{"formula": "CuMgNiSn", "sg": "F-43m", "xc": "r²SCAN+rVV10", "volume [Å³/atom]": 14.8}